## OH-terminated α-cristobalite SiO2(101) with 4.9 single Si-OH groups per nm², band of the Si-O stretch of OH bonded to Si (mixed with the motion of the slab's own bonds; the higher in wavenumber of 2 such; 2 modes per cell) at the reacting site after the step Ru(chd)(CO)3 → Ru(chd)(CO)2* + CO (chd = 1,3-cyclohexadiene), 1.6 nm² supercell
PBEsol results
remark: not checked against measurements; the product may have lower forms
IR intensity per cell with the field normal to the surface: 78 km/mol

## Ti-Al compound TiAl in P4/mmm, L1_0 structure under a constant hydrostatic tension of 2 GPa, uniaxial tension along [001] with the other stresses relaxed, stress and strain measured from the hydrostatic state
r²SCAN results
remark: past the first instability in r2SCAN
ε_trans (⊥ load, ⊥ [100]) at ε_axial = +5%: -1.4 %
ε_trans (⊥ load, ⊥ [100]) at ε_axial = +7.5%: -2.1 %
ε_trans (⊥ load, ⊥ [100]) at ε_axial = +10%: -2.7 %
ε_trans (⊥ load, ⊥ [100]) at ε_axial = +12.5%: -3.2 %
ε_trans (⊥ load, ⊥ [100]) at ε_axial = +15%: -3.7 %
ε_trans (⊥ load, ⊥ [100]) at ε_axial = +17.5%: -4.0 %

## aluminum nitride AlN, carbon-scandium pair (C_N–Sc_Al), charge 0, spin 1/2, about C3v symmetry, nucleus: Al with 4 N at 1.88 to 1.89 Å, 4.24 Å from the atom with the most spin, mean of 6 alike
HSE06 results
remark: the isotropic part lacks core polarization
²⁷Al Fermi contact coupling A_iso: 0.55 MHz
²⁷Al anisotropic hyperfine constant b (A∥ = a + 2b): 0.47 MHz

## amorphous SiO2 on amorphous InGaZnO4, O atom (bonded to 1 H at 0.97 Å, 1 Ga at 1.86 Å and 1 In at 2.35 Å; bonded to the added H; 6.3 Å into the amorphous InGaZnO4 from the interface) at C on O's site with added H (charge +5; 5.2 Å into the amorphous InGaZnO4 from the interface) in a stack
HSE06 results
remark: one small model of the interface; includes a wider rearrangement of the stack; an unsure alignment; atoms move off their sites
ground-state IAO charge of O: -0.76 e

## gaseous SbMe2Ph, name: dimethyl(phenyl)antimony
B2GP-PLYP-D3(BJ)//ωB97X-D3(BJ) results
remark: not checked against measurements
IE_v: 8.30 eV
adiabatic ionization energy (AIE): 7.65 eV

## zirconium silicide ZrSi2 in Cmcm, interstitial phosphorus diffusion, P displacing Si from its lattice site at rest, top saddle point for migration within (010), 4 Si + 4 Zr neighbours, Si host atoms off their ideal sites
r²SCAN results
P Bader charge: -1.08 e
P Bader volume: 19.6 Å³

## Ni at the Rh(111)‖3C-SiC(111) coincidence interface, SiC being Si-terminated, 0.75 nm² of interface per solute atom, surface cell ratio 4:3, relative rotation 30°, residual SiC strain 0.7% / 0.7%
r²SCAN results
remark: not checked against measurements; an idealized interface, with no sites tried inside the SiC
minimum segregation energy over all sites, relative to a substitutional site in bulk Rh (negative if bound): -0.11 eV

## Hf(CpH) adsorbed on Hf/N-terminated HfN(100)
rev-vdW-DF2 results
remark: this method missed its lab check; some starts fell apart, so it may be short-lived
formation energy, ΔE_form, using solid Hf, CH4 gas and H2 gas as references: 5.49 eV

## isolated slab of 6 cation layers cleaved from bulk rutile TiO2 (P42/mnm) along the (101) plane, 2×1 surface cell of 50 Å², each face with 1 units of 3 O exchanged for 2 N
PBEsol on r2SCAN+rVV10 geometries results
remark: not checked against measurements
specific surface energy (mean of both faces, relative to the crystal and free NH3 and H2O at 0 K): 2.0 J/m^2
net energy cost per swap of 3 O in the bare film for 2 N, supplied by NH3 with loss of H2O (negative if downhill): 2.650 eV
abs. face-to-face vacuum-level offset: 0.00 eV

## OsAl in Pm-3m, Y migration by the vacancy mechanism, on Os's site, paired with a vacancy of Os
r²SCAN results
remark: not checked against measurements; an upper bound; activation energies built on it missed their lab check
barrier to long-range 3D migration: 2.79 eV
energy of the highest solute–vacancy exchange transition state above the lowest-energy solute–vacancy pair: 1.01 eV

## rutile GeO2 in P42/mnm, nitrogen-nitrogen pair (N_O–N_O), q = -1, S = 1/2, approximately C1 symmetry
PBEsol on HSE06 geometries results
total spin-up minus spin-down population of the Ge atoms: -0.01 electrons
total spin-up minus spin-down population of the N atoms: 0.85 electrons
total spin-up minus spin-down population of the O atoms: 0.16 electrons

## NH3 adsorbed on Ru(0001) precovered with 2.9 PF3 per nm², 1.02 nm² cell
rev-vdW-DF2 results
net adsorbate charge (Bader partitioning of the electron density): 0.18 e
Δφ on adsorption: -0.53 eV
top harmonic vibrational frequency of the adsorbed species: 3427 1/cm

## amorphous phase of Hf2Si2O5N2, one N2 molecule, at one cell's bottleneck, in a ring of 2 Hf, 4 Si, 2 N and 4 O atoms, centred 1.79 Å from the nearest atom of the undisturbed glass, closest contact N to O 2.28 Å
transition-state theory on r2SCAN+rVV10 results
remark: not checked against measurements; a learned potential made the glass; for the intact gas, which may also react with the glass; uncertain by an order of magnitude or more; a real film may be far more permeable
log₁₀[P/(mol m⁻¹ s⁻¹ Pa⁻¹)] (that cell, dilute gas, 25 °C): -61.6
log₁₀[P/(mol m⁻¹ s⁻¹ Pa⁻¹)] (that cell, dilute gas, 200 °C): -44.7
log₁₀[P/(mol m⁻¹ s⁻¹ Pa⁻¹)] (that cell, dilute gas, 400 °C): -36.1
log₁₀[P/(mol m⁻¹ s⁻¹ Pa⁻¹)] (that cell, dilute gas, 900 °C): -27.2

## Si vacancy with added 2 H near the interface of HfO2/SiO2 on Si(001), 3.0 Å beneath the top (001) surface of Si in contact with SiO2, interface 1
HISS results
remark: one site in one model; the same calculation in HSE06 missed its lab check
trap energy E_T − E_V for the +1/0 transition, referenced to the Si valence band: 0.20 eV
trap energy E_T − E_V for the 0/-1 transition, referenced to the Si valence band: 1.12 eV

## O-vacancy defect near the HfO2(100) (orthorhombic)/Al2O3 (amorphous) interface, o-HfO2, d = 5.9 Å from interface 1, 3 Hf neighbours
r²SCAN results
remark: one site in one model; the same calculation in HSE06 missed its lab check
position of the 0/-2 level above the valence-band top of orthorhombic HfO2: 4.39 eV

## monoclinic Ga2O3, interstitial silicon, charge state +4
r2SCAN + T-matrix results
remark: not checked against measurements; the defect's scattering is probably a little low; a charged defect's resonance can depend on the cell's size; rough, as a distortion around the defect is nearly unstable
lowest phonon scattering resonance frequency (sharp or broad) from phase-shift analysis: 1.1 THz

## (0001) face of beta-Si3N4 carrying 6.0 OH sites and 6.0 NH sites per nm², loss peak (mostly the bend of NH bonded to two Si) in the infrared difference spectrum (after less before, reacting groups only, field normal to the surface, 20 cm-1 line width) of the step O-H* + HfCl4 → O-HfCl3* + HCl, 1.5 nm² supercell
r2SCAN+rVV10 results
remark: such values missed their lab check in r2SCAN+rVV10; the product may have lower forms
harmonic normal-mode frequency: 1209 1/cm

## Ta in Im-3m, rhenium–vacancy pair (Re_Ta–Vac_Ta), in the energetically most favorable arrangement on its migration route
RPBE results
remark: the same calculation in PBEsol missed its lab check
algebraically smallest eigenvalue of P_ij, the elastic dipole tensor (positive if the crystal expands): -15.1 eV
intermediate principal elastic dipole component (sign convention: positive = expansive): -14.3 eV
largest principal value of the elastic dipole tensor (positive for lattice expansion): -14.3 eV

## protolytic elimination of CH4 from Pt(CH3)(NH2)(CO)2 + NH3 to form Pt(NH2)2(CO)2 in the gas phase
ωB97X-D3(BJ) results
length of the reacting Pt–C bond in the first reactant: 2.08 angstrom
Pt–C Mayer bond order in the first reactant (reacting bond): 0.88
Pt partial charge in the first reactant (Hirshfeld scheme): 0.30 e
H–N bond length (reacting bond, second reactant): 1.01 angstrom
Mayer bond order of the second reactant's reacting hydrogen–nitrogen bond: 1.00

## reaction Co(Me-amd)2(g) + 2 Al(CH3)3(g) → Co(s) + 2 Al(Me-amd)(CH3)2(g) + C2H6(g), Me-amd: N,N'-dimethylacetamidinate
RPBE//rev-vdW-DF2 results
remark: this method missed its lab check, putting depositions too far uphill
reaction energy (electronic): -4.36 eV
Gibbs free energy change at 200 °C for gaseous reactants and products each at 1 bar: -3.82 eV
Gibbs free energy change at 300 °C for gaseous reactants and products each at 1 bar: -3.74 eV
Gibbs free energy change at 400 °C for gaseous reactants and products each at 1 bar: -3.65 eV

## Ni-Al compound Ni3Al in Pm-3m, interstitial bromine diffusion, Br replacing Ni by kick-out, maximum-energy transition state for long-range migration in all three dimensions, coordination of Br: 5 Ni + 2 Al, host Ni shifted off lattice sites
r²SCAN results
remark: run without spin, though r2SCAN would give the crystal moments
Br Bader charge: -0.52 e
Br Bader volume: 15.0 Å³

## conversion of adsorbed N2H4 to adsorbed NH2NH plus adsorbed hydrogen on Rh(111) covered beforehand by 1.3 hfac per nm², 1.57 nm² cell, hfac: hexafluoroacetylacetonate
harmonic transition-state theory on rev-vdW-DF2 results
remark: this method missed its lab check on clean surfaces' barriers; any barrier to entering the layer is left out
log10 of the reactive sticking coefficient at 300 °C, neglecting site blocking by the layer: 0.0

## hydrogen adatom on C6H6-precovered molybdenum (321) (1.2 × 10¹⁴ C6H6 per cm²), 1.67 nm² surface supercell
r2SCAN+rVV10//rev-vdW-DF2 results
remark: the same calculation in rev-vdW-DF2 missed its lab check on clean surfaces; the clean surface's cell may differ in width
change in adsorption energy relative to the clean surface (positive = weaker binding): -0.04 eV

## gas-phase reaction Rh(hfac)(CO) + H2O → RhH(hfac)(OH)(CO), hfac: hexafluoroacetylacetonate
transition-state theory with Eckart tunneling on PW6B95-D3(BJ)//ωB97X-D3(BJ) results
remark: the same calculation in ωB97M-V missed its lab check on rates; may be far slower at low pressure
log10 of the high-pressure-limit rate constant (cm³ molecule⁻¹ s⁻¹) at 100 °C: -16.9
log10 of the high-pressure-limit rate constant (cm³ molecule⁻¹ s⁻¹) at 200 °C: -16.2
log10 of the high-pressure-limit rate constant (cm³ molecule⁻¹ s⁻¹) at 300 °C: -15.8
log10 of the high-pressure-limit rate constant (cm³ molecule⁻¹ s⁻¹) at 400 °C: -15.4

## HfO2(-111) (monoclinic, clean surface), band of the antisymmetric Hf-O stretch of O bonded to three Hf and Mo (mixed with the Hf-F stretch of F bonded to Hf and Mo; one mode per cell) at the reacting site after the step MoF6 → MoF5* + F*, 1.3 nm² supercell
rev-vdW-DF2 results
remark: other bonds also changed, which the equation doesn't show; the product may have lower forms
d_avg of the bonds involved in the stretching mode: 2.253 angstrom

## GaN(10-10), with one F on each top Ga and one H on each top N, etch step *NH + HI(g) → I (on 1 Ga) + *NH-H (HI splitting its H-I bond), 0.99 nm² cell
rev-vdW-DF2//r2SCAN+rVV10 results
remark: not checked against measurements
pre-reaction adsorption energy (negative = favorable): -0.42 eV
energy of reaction (infinitely separated reactants to product): 0.95 eV

## Si_Hf near the a-HfO2/a-SiO2 interface, layer: amorphous HfO2, distance from interface 2: 0.3 Å, bonded atoms: 7 O
HSE06 results
remark: one site in one model; a metastable level; the glass itself may hold the carrier; not converged with the cell's size; this method missed its lab check
E_t − E_v (0/-1), a-SiO2: 5.79 eV
CTL (0/-1) depth below the a-SiO2 CBM: 1.69 eV
E_t − E_v (-1/-2), a-HfO2: 4.60 eV
CTL (-1/-2) depth below the a-HfO2 CBM: 0.95 eV
E_t − E_v (-1/-2), a-SiO2: 5.07 eV
CTL (-1/-2) depth below the a-SiO2 CBM: 2.40 eV

## CH3CCH2N(CH3)CH3* → N(CH3)2* + CH3CCH2* on Al-terminated NiAl(100)
harmonic transition-state theory on r2SCAN+rVV10//rev-vdW-DF2 results
remark: the same calculation in rev-vdW-DF2 missed its lab check on barriers
log10 k_fwd (s⁻¹) at 200 °C: 7.6
log10 k_fwd (s⁻¹) at 300 °C: 9.0
log10 k_fwd (s⁻¹) at 400 °C: 10.0
log10 of the reverse reaction rate per site in s⁻¹ at unit coverages and 300 °C: 0.2

## Ge(100)-(2×1), with one Cl on each dimer atom, surface Ge atom (bonded to 2 Ge, and to 2 O of the adsorbate; 3.6 Å below the adsorbate-free surface's top heavy atom) beside reacted RuO4 (inserted into a surface bond), coverage 0.78 per nm²
r2SCAN ΔSCF on r2SCAN+rVV10 geometries results
remark: its lab check passed, but had no case like this; a 3p hole stands in for the 3d one; other products may be lower
Ge 3d5/2 core ionization energy (relative to the vacuum level of the surface with no adsorbate, calibrated using one experimental peak): 36.25 eV
Ge 3d5/2 binding energy shift relative to the substrate peak: 1.01 eV
ΔBE_initial(Ge 3d5/2) vs. substrate peak: 0.62 eV
final-state contribution to the Ge 3d5/2 core-level shift relative to the substrate peak: 0.39 eV

## HfZrO4 in Pc, Al on Zr's site next to N on O's site, polar orthorhombic phase, Hf and Zr in alternate (001) planes, charge +3, spin 1/2, on the O site with 1 Hf and 2 Zr at a mean 2.11 Å, about C1 symmetry, nucleus: Hf with 7 O at 2.10 to 2.25 Å, 3.17 Å from the atom with the most spin
PBEsol on HSE06 geometries results
remark: the isotropic part lacks core polarization
A_iso(¹⁷⁷Hf): 15.4 MHz
¹⁷⁷Hf anisotropic hyperfine parameter b (A∥ = a + 2b): 1.52 MHz

## amorphous In-Ga-Zn oxide (In:Ga:Zn = 1:1:4), Zn atom (bonded to 4 O; 3.19 Å from the defect) at an O vacancy with one H 2.9 Å away (charge -1; as H on metal; the missing O was bonded to 4 Zn; the metals nearest to the vacant site are Zn at 1.1 Å, Zn at 1.6 Å, Zn at 2.2 Å, Zn at 3.2 Å and Zn at 3.3 Å)
r²SCAN results
remark: not checked against measurements; a learned potential made the glass; metals trap two of the electrons, and in HSE06 such forms are almost never as stable as charge +1; includes a lasting rearrangement of the glass; without the cell's charged background, about 0.2 eV higher per unit of positive charge; with the core hole its sign may differ
initial-state Zn 1s core-level shift (CLS) from the mean Zn binding energy in the defect-free film: -0.07 eV
initial-state Zn 1s core-level shift (CLS) from the same atom's binding energy in the pristine structure: 0.16 eV

## a regular Zn atom (as a self-trapping site) near the interface of amorphous Al2O3 on amorphous InGaZn4O7, 0.4 Å into the amorphous InGaZn4O7 from interface 2, at a site bonded to 4 O
HSE06 results
remark: one site in one model
net spin magnetic moment in charge state 0: 0.00 Bohr magnetons